Computed values

boron and gadolinium co-doped zinc blende AlN, 12.5 at.% B and 12.5 at.% Gd on the cation sublattice, fully relaxed Al36B6Gd6N48 supercell, one special quasi-random structure by r2SCAN+rVV10 => effective coordination number of N 2.9, mean bond length around N 1.792 Å
gallium and gadolinium co-doped zinc blende AlN, 16.7 at.% Ga and 16.7 at.% Gd on the cation sublattice, fully relaxed Al32Ga8Gd8N48 supercell, one special quasi-random structure by r2SCAN+rVV10 => effective coordination number of N 3.6, mean bond length around N 1.933 Å
layered hexagonal GaN alloyed with Ca and Nb (16.7% and 8.33% of the cation sublattice, respectively), flat layers imposed, fully relaxed Ga36Ca8Nb4N48 supercell, one special quasi-random structure by r2SCAN+rVV10 => effective coordination number of N 3.7, mean bond length around N 2.007 Å
B1-phase AlN with Li occupying 4.17% and P occupying 4.17% of cation sites, fully relaxed Al44Li2P2N48 supercell, one special quasi-random structure by r2SCAN+rVV10 => effective coordination number of N 5.8, mean bond length around N 2.006 Å
layered hexagonal AlN alloyed with Mg and Zr (16.7% and 16.7% of the cation sublattice, respectively), flat layers imposed, Al32Mg8Zr8N48 SQS supercell, one configuration, coherent with wurtzite (0001) at +2% biaxial strain by r2SCAN+rVV10 => effective coordination number of N 3.9, mean bond length around N 1.943 Å
indium and lanthanum co-doped zinc blende AlN, 12.5 at.% In and 12.5 at.% La on the cation sublattice, fully relaxed Al36In6La6N48 supercell, one special quasi-random structure by r2SCAN+rVV10 => effective coordination number of N 3.5, mean bond length around N 1.936 Å